Simulation summary

Formula; Case; Method; Remark; PE vs. resting slab + distant projectile [eV]
rearranged form of amorphous Si3N4 with F and NH; one impact of a neutral 25 eV Ne atom, incident along the normal, aimed at a point 0.1 Å from the highest Si atom, on a line that passes 0.69 Å from F 0.6 Å above the top and 0.10 Å from Si 0.8 Å below the top, slab at 0 K, at the moment of the greatest force on the projectile; r2SCAN; "not checked against measurements; one trajectory, not a mean; a learned potential made the glass"; 9.66